First-principles data

We ran vdW-DF-cx on Li3GaTe4 (space group I-42m) (remark: doubtful: it includes the strain energy of another functional's geometry) and found that its heat of formation is -0.49 eV atom⁻¹.

We ran HSE06+D3(BJ) on ordered InSe0.5S0.5 (space group P2_1/m) (remark: doubtful: it includes the strain energy of another functional's geometry) and found that its heat of formation is -0.63 eV atom⁻¹.

We ran WC on CdGa2O4 (cadmium gallium oxide) (space group R3m) (remark: doubtful: it includes the strain energy of another functional's geometry) and found that its heat of formation is -1.71 eV atom⁻¹. As measured, CdGa2O4 (Fd-3m) has a formation enthalpy of -324.1 kcal/mol, or -2.008 eV/atom (298 K).

We ran r2SCAN on Ga5NAs4 (space group Imm2) and found that its heat of formation is -0.36 eV atom⁻¹.

When VNi2Si3 (space group R3m) is calculated with RPA@r²SCAN, the heat of formation is -0.27 eV atom⁻¹.

We ran BLYP on TaCu (space group Pm-3m) and found that its heat of formation is 0.19 eV atom⁻¹.

We ran HSE06 on NbInF3 (space group Pm-3m) and found that its heat of formation is -1.59 eV atom⁻¹.

When Ba3SrTa4Ir4 (space group I4mm) is calculated with SG4, the heat of formation is -0.22 eV atom⁻¹.

When AgAlSe2 (silver aluminium diselenide) (space group Ibam) is calculated with PBEsol, the heat of formation is -0.53 eV atom⁻¹.

When Ba2AgCd4Al3 (space group P-4m2) is calculated with PET-OMat-S (machine-learned potential), the heat of formation is -0.20 eV atom⁻¹.

When Sc3As2Se (space group P-3m1) is calculated with RPA@r²SCAN, the heat of formation is -1.62 eV atom⁻¹.

We ran optPBE-vdW on Ni2SiSe4 (space group Fd-3m) and found that its heat of formation is -0.21 eV atom⁻¹.

When HgCu5 (space group Amm2) is calculated with PBEsol+D3(BJ) (remark: doubtful: it includes the strain energy of another functional's geometry), the heat of formation is 0.12 eV atom⁻¹.

We ran RPA@r²SCAN on Ni2B (dinickel boride) (space group P6_3/mmc) and found that its heat of formation is 0.00 eV atom⁻¹. Experiment gives Ni2B (tetragonal, I4/mcm) a formation enthalpy of -63.8 kJ/mol (298 K).

When ordered CdS0.6Se0.4 (space group Cm) is calculated with r2SCAN, the heat of formation is -0.77 eV atom⁻¹.

When Pb4HgS3Se2 (space group I4/mmm) is calculated with MACE-MPA-0 (machine-learned potential), the heat of formation is -0.44 eV atom⁻¹.

We ran r2SCAN on K4MgAsP (space group R3m) and found that its heat of formation is -0.51 eV atom⁻¹.

We ran SevenNet-0+D3(BJ) (machine-learned potential) on LiLuF4 (lutetium lithium fluoride) (space group I4_1/a) (I41/a before relaxation) and found that its heat of formation is -3.81 eV atom⁻¹.

We ran HSE06 on LuAsO4 (lutetium orthoarsenate) (space group P2_1/c) and found that its heat of formation is -2.28 eV atom⁻¹.

When Mn4NbGa3 (space group I4/mmm) is calculated with SCAN (remark: doubtful: it includes the strain energy of another functional's geometry), the heat of formation is -0.21 eV atom⁻¹.

When MnFe8Pt3 (space group P2/m) is calculated with PET-OMat-S (machine-learned potential) (remark: not the ground state), the heat of formation is -0.08 eV atom⁻¹.

When SrCoCuGe2 (space group I-4m2) is calculated with PBEsol, the heat of formation is -0.36 eV atom⁻¹.

We ran SCAN+rVV10 on Ca4BiSe2Cl (space group I4/mmm) and found that its heat of formation is -1.93 eV atom⁻¹.

When CuSnGeO5 (space group C2/c) is calculated with LDA (remark: doubtful: it includes the strain energy of another functional's geometry), the heat of formation is -1.59 eV atom⁻¹.